DFT results

Formula; Symmetry; System; Functional; Remark; Result; lab value
Nb2O5; C2/m; shear strain of +3.38% between the [100] and [010] directions; HSE06; -; calculated VBM–CBM gap 4.12 eV; unstrained Nb2O5 (phase not stated): band gap 3.4 eV (approximate)
Ti5TaRu6; Cmmm; under biaxial strain of -3% in the (100) plane, other dimensions fixed; PBEsol; -; "density of states N(E) averaged over approximately E_F ± 0.4 eV 0.430 states/eV per atom; energy difference ΔE with respect to the unstrained lattice 51.38 meV atom⁻¹; average in-plane stress (tensile positive) -19.86 GPa"; -
LaMg2Si2; P-3m1; -; SevenNet-0 (machine-learned potential); -; "Voigt–Reuss–Hill shear modulus 23.54 GPa; E_VRH 61.29 GPa; elastic stiffness c11 85.55 GPa; elastic stiffness c12 33.13 GPa; elastic stiffness c13 41.43 GPa; elastic stiffness c33 62.78 GPa"; -
LiNbCoAl; F-43m; -; SG4; doubtful; "average electronic part of the relative permittivity 27.85; isotropically averaged refractive index n(λ → ∞) 5.277"; -
LiMnIrO6; P-31c; -; PET-OMat-S (machine-learned potential); -; compression modulus 57 GPa; -
Ca4Mg2As2BiSb; Cm; +1% axial strain in the [001] direction; LAK; -; volume 29.1 Å³ per atom; -
Zn4SSe2Te; I-42m; -; PET-MAD-S 1.6 (machine-learned potential); -; minimum optical phonon frequency ω_min at the Γ point (imaginary modes negative) 71.72 1/cm; -
In4NP2As; P3m1; -; MACE-MPA-0 (machine-learned potential); -; compression modulus 64 GPa; -